Computed values

When the reaction AcOH → C2H3O2* + H* (by C-H scission; AcOH = acetic acid) on Cu(111) (clean surface) (in-plane cell area 0.88 nm²) is calculated with r2SCAN+rVV10, the Bader charge of the reacting Cu atom at the transition state is 0.15 e, the Bader charge of the reacting C atom at the transition state is -0.14 e and the Bader charge of the reacting H atom at the transition state is -0.11 e.

When the reaction HfCl4 → HfCl3* + Cl* at a full inhibitor layer of (dimethylamino)trimethylsilane (bound by SiMe3(NMe2) + H* → SiC3H9* + C2H7N; 2.8 per nm²) on Cu2O(100) slab with 5.6 bridge-bonded OH per nm² (native Cu oxide model) (in-plane cell area 1.43 nm²) is calculated with r2SCAN+rVV10, the Bader charge of the reacting Cu atom at the transition state is 0.60 e, the Bader charge of the reacting O atom at the transition state is -1.19 e, the Bader charge of the reacting Hf atom at the transition state is 2.43 e and the Bader charge of the reacting Cl atom at the transition state is -0.67 e.